Q: What does r²SCAN+rVV10 give for a sheet of GaTe (-1% biaxial strain in its plane)?
A: The hole eff. mass (directional harmonic avg.) is 2.104 mₑ.

Task: estimate the TASK result for hafnium zirconium tin oxide (HfZr2SnO8) (I-42m) (remark: doubtful).
Answer: hole eff. mass (directional harmonic avg.) 1.719 mₑ

Q: What does LDA+U give for cadmium sulfate (Cmcm)?
A: The hole eff. mass (directional harmonic avg.) is 1.488 mₑ.

Task: estimate the DFT-PBEsol result for sodium lithium gallium selenide (NaLiGa2Se4) (C222_1) (+0.5% uniaxial strain along [010]).
Answer: hole eff. mass (directional harmonic avg.) 0.791 mₑ, strain energy 0.036 meV per atom and uniaxial stress σ (positive in tension) 0.091 GPa